Calculated properties

Task: estimate the DFT (PBE) result for tetragonal LaSnPb2 (space group P4/mmm, no. 123).
Answer: bulk elastic modulus 50 GPa

Q: What does PET-OMat-S (machine-learned potential) give for monoclinic ordered Sc0.8Ga0.2N (space group C2/m, no. 12)?
A: The bulk elastic modulus is 192 GPa.

Task: estimate the rVV10 result for orthorhombic MgSn5O6 (space group Pmm2, no. 25).
Answer: bulk elastic modulus 34 GPa

Task: estimate the MACE-MPA-0 (machine-learned potential) result for AlInO3 (space group R3c).
Answer: bulk elastic modulus 167 GPa

Q: What does MACE-MPA-0 (machine-learned potential) give for hexagonal Sc3CuS3TeSe (space group P-6, no. 174)?
A: The bulk elastic modulus is 37 GPa.

Q: What does PET-OMAD-S (machine-learned potential) give for orthorhombic ordered CdS0.5Te0.5 (space group Pmn21, no. 31)?
A: The bulk elastic modulus is 48 GPa.

Task: estimate the rev-vdW-DF2 result for β-MgCl2 (space group P-3m1).
Answer: bulk elastic modulus 23 GPa

Task: estimate the DFT (PBEsol) result for gallium antimonide.
Answer: bulk elastic modulus 51 GPa
When it is measured, the bulk modulus is 56.5 GPa.

Q: What does DFT (PBEsol) give for cubic ordered SrSe0.75S0.25 (space group Pm-3m, no. 221)?
A: The bulk elastic modulus is 47 GPa.

Q: What does MACE-MPA-0 (machine-learned potential) give for rhombohedral Na4Bi3SbSe8 (space group R-3m, no. 166)?
A: The bulk elastic modulus is 34 GPa.

Q: What does PET-OMat-S (machine-learned potential) give for orthorhombic FeCoPt2 (space group Pmmm, no. 47)?
A: The bulk elastic modulus is 66 GPa.

Q: What does PET-MAD-S 1.6 (machine-learned potential) give for orthorhombic Ag2CuSn (space group Pmn21, no. 31)?
A: The bulk elastic modulus is 91 GPa.

Task: estimate the PET-OMat-S (machine-learned potential) result for orthorhombic Pb6CdHgSe2Te6 (space group Imm2, no. 44).
Answer: bulk elastic modulus 23 GPa

Q: What does PET-OMAD-S (machine-learned potential) give for cubic Ru3Ir (space group Pm-3m, no. 221)?
A: The bulk elastic modulus is 330 GPa.

Q: What does PET-MAD-S 1.6+D3(BJ) (machine-learned potential) give for monoclinic ordered In0.875Ga0.125Se (space group Pm, no. 6)?
A: The bulk elastic modulus is 29 GPa.

Q: What does SevenNet-l3i5 (machine-learned potential) give for Al2Ga4PN5 (space group P1)?
A: The bulk elastic modulus is 141 GPa.

Task: estimate the PET-OMat-S (machine-learned potential) result for CsK5Cl6 (space group C2/m).
Answer: bulk elastic modulus 15 GPa

Task: estimate the DFT (PBE) result for monoclinic In6As5P (space group Cm, no. 8).
Answer: bulk elastic modulus 50 GPa

Task: estimate the MACE-MPA-0 (machine-learned potential) result for Nb6CdIn (space group Pm-3).
Answer: bulk elastic modulus 117 GPa

Task: estimate the DFT (PBE) result for rhombohedral scandium aluminate (space group R-3, no. 148).
Answer: bulk elastic modulus 197 GPa
In the lab, ScAlO3 (orthorhombic perovskite, Pnma) shows a bulk modulus of 232 GPa (298 K).

Task: estimate the MACE-MPA-0 (machine-learned potential) result for rhombohedral AuGaTe2 (space group R3m, no. 160).
Answer: bulk elastic modulus 36 GPa

Q: What does r2SCAN meta-GGA give for orthorhombic Y2SeTe2 (space group Amm2, no. 38)?
A: The bulk elastic modulus is 48 GPa.

Task: estimate the DFT-LDA result for cubic sulfur (space group Pm-3m, no. 221).
Answer: bulk elastic modulus 102 GPa
In experiments on S (orthorhombic, Fddd), the bulk modulus is 7.7 GPa.

Task: estimate the SevenNet-l3i5 (machine-learned potential) result for monoclinic CoCdSb4 (space group P21/c, no. 14).
Answer: bulk elastic modulus 64 GPa

Q: What does PET-OMat-S (machine-learned potential) give for tetragonal SrLaBi (space group I4/mmm, no. 139)?
A: The bulk elastic modulus is 30 GPa.

Q: What does SevenNet-l3i5+D3(BJ) (machine-learned potential) give for monoclinic ordered Bi2Se2.5S0.5 (space group Pm, no. 6)?
A: The bulk elastic modulus is 31 GPa.

Task: estimate the SevenNet-0 (machine-learned potential) result for monoclinic Al12P9Sb2As (space group Cm, no. 8).
Answer: bulk elastic modulus 78 GPa

Task: estimate the DFT (PBE) result for InGaAlN3 (space group P3m1).
Answer: bulk elastic modulus 156 GPa

Q: What does MACE-MPA-0 (machine-learned potential) give for hexagonal MoPb2 (space group P6422, no. 181)?
A: The bulk elastic modulus is 71 GPa.

Q: What does PET-OMat-S (machine-learned potential) give for trigonal TaWMoP3 (space group P3m1, no. 156)?
A: The bulk elastic modulus is 212 GPa.

Task: estimate the r2SCAN meta-GGA result for cubic CsRbSnCl6 (space group F-43m, no. 216).
Answer: bulk elastic modulus 13 GPa

Task: estimate the GFN1-xTB (tight binding) result for Mo3WSe12 (space group P4).
Answer: bulk elastic modulus 39 GPa